With PBEsol, with the gap widened to HSE06's, we obtain for BeAg2GeSe4 (I-4) (carriers: electrons) an electronic permittivity with the gap widened to HSE06's of 7.7 and a static permittivity with the gap widened to HSE06's of 10.5. With PBEsol, with the gap widened to HSE06's, we obtain for the barium oxide BaO (P63/mmc) (carriers: electrons) an electronic permittivity with the gap widened to HSE06's of 3.3 and a static permittivity with the gap widened to HSE06's of 38.0. Calculations on 1T-ZrSe2 with PBEsol, with the gap widened to HSE06's yield an electronic permittivity with the gap widened to HSE06's of 12.8 and a static permittivity with the gap widened to HSE06's of 79.3. With PBEsol, with the gap widened to HSE06's, we obtain for the barium copper selenide BaCu2Se2 (I4/mmm) an electronic permittivity with the gap widened to HSE06's of 11.0 and a static permittivity with the gap widened to HSE06's of 38.6. Calculations on 3C-SiC (F-43m) (carriers: electrons) with PBEsol, with the gap widened to HSE06's yield an electronic permittivity with the gap widened to HSE06's of 6.3 and a static permittivity with the gap widened to HSE06's of 9.6. With PBEsol, with the gap widened to HSE06's, we obtain for CuAu-ordered AlCuSe2 (carriers: electrons) an electronic permittivity with the gap widened to HSE06's of 6.6 and a static permittivity with the gap widened to HSE06's of 8.5. Calculations on the copper gold tantalum telluride Cu2AuTaTe4 (P-42m) (carriers: holes) with PBEsol, with the gap widened to HSE06's yield an electronic permittivity with the gap widened to HSE06's of 9.0 and a static permittivity with the gap widened to HSE06's of 9.6. With PBEsol, with the gap widened to HSE06's, we obtain for the thallium yttrium sulfide TlYS2 (R-3m) (carriers: holes) an electronic permittivity with the gap widened to HSE06's of 6.6 and a static permittivity with the gap widened to HSE06's of 27.8. Calculations on ZnBe3Se4 (P-43m) with PBEsol, with the gap widened to HSE06's yield an electronic permittivity with the gap widened to HSE06's of 5.7 and a static permittivity with the gap widened to HSE06's of 7.9. With PBEsol, with the gap widened to HSE06's, we obtain for ordered Ba0.5Sr0.5B2C2 (I422) (carriers: electrons) an electronic permittivity with the gap widened to HSE06's of 11.9 and a static permittivity with the gap widened to HSE06's of 20.7. With PBEsol, with the gap widened to HSE06's, we obtain for GeS2 (I-42d) (carriers: electrons) an electronic permittivity with the gap widened to HSE06's of 5.1 and a static permittivity with the gap widened to HSE06's of 8.2. With PBEsol, with the gap widened to HSE06's, we obtain for NaHoSe2 (R-3m) (carriers: electrons) (remark: 4f levels left out) an electronic permittivity with the gap widened to HSE06's of 5.6 and a static permittivity with the gap widened to HSE06's of 15.2. With PBEsol, with the gap widened to HSE06's, we obtain for the indium sulfide InS (Pnnm) an electronic permittivity with the gap widened to HSE06's of 7.7 and a static permittivity with the gap widened to HSE06's of 14.0. With PBEsol, with the gap widened to HSE06's, we obtain for AlTe (R3m) (carriers: electrons) an electronic permittivity with the gap widened to HSE06's of 7.2 and a static permittivity with the gap widened to HSE06's of 8.7. Calculations on Bi2OSe2 (P4/nmm) (carriers: holes) with PBEsol, with the gap widened to HSE06's yield an electronic permittivity with the gap widened to HSE06's of 17.3 and a static permittivity with the gap widened to HSE06's of 107.0. Calculations on chalcopyrite CuBTe2 (carriers: holes) with PBEsol, with the gap widened to HSE06's yield an electronic permittivity with the gap widened to HSE06's of 10.6 and a static permittivity with the gap widened to HSE06's of 11.0. Calculations on zinc-blende Ge0.5Si0.5 (F-43m) with PBEsol, with the gap widened to HSE06's yield an electronic permittivity with the gap widened to HSE06's of 13.2 and a static permittivity with the gap widened to HSE06's of 13.2. With PBEsol, with the gap widened to HSE06's, we obtain for c-Zr3N4 an electronic permittivity with the gap widened to HSE06's of 10.7 and a static permittivity with the gap widened to HSE06's of 41.1. With PBEsol, with the gap widened to HSE06's, we obtain for PtGeTe (P213) (carriers: holes) an electronic permittivity with the gap widened to HSE06's of 27.5 and a static permittivity with the gap widened to HSE06's of 35.3. Calculations on ZnSe (P4/nmm) (carriers: both) with PBEsol, with the gap widened to HSE06's yield an electronic permittivity with the gap widened to HSE06's of 6.4 and a static permittivity with the gap widened to HSE06's of 12.2. Calculations on chalcopyrite ZnSiSb2 (carriers: electrons) with PBEsol, with the gap widened to HSE06's yield an electronic permittivity with the gap widened to HSE06's of 14.0 and a static permittivity with the gap widened to HSE06's of 14.9. With PBEsol, with the gap widened to HSE06's, we obtain for GeBr2 (P21/m) (carriers: electrons) an electronic permittivity with the gap widened to HSE06's of 4.7 and a static permittivity with the gap widened to HSE06's of 7.4. With PBEsol, with the gap widened to HSE06's, we obtain for MoO3 (R3c) (carriers: holes) an electronic permittivity with the gap widened to HSE06's of 5.1 and a static permittivity with the gap widened to HSE06's of 19.5. With PBEsol, with the gap widened to HSE06's, we obtain for alpha-PbO2-type SnO2 (Pbcn) (carriers: electrons) an electronic permittivity with the gap widened to HSE06's of 4.1 and a static permittivity with the gap widened to HSE06's of 12.3. With PBEsol, with the gap widened to HSE06's, we obtain for the terbium bismuth oxide TbBiO3 (R-3) (carriers: electrons) (remark: 4f levels left out) an electronic permittivity with the gap widened to HSE06's of 4.6 and a static permittivity with the gap widened to HSE06's of 23.7.